DFT results

ZnBeTe2 (P-4m2) / r2SCAN+rVV10 / net spin moment: 0.00 μB/atom
Ag2BeSiTe4 (I-4), (101) surface / r2SCAN+rVV10 / surface energy: 0.45 J/m^2